We ran r2SCAN meta-GGA on Mg2TaN3 (C2/c) and found that its closest interatomic contact involving tantalum is 1.919 Å.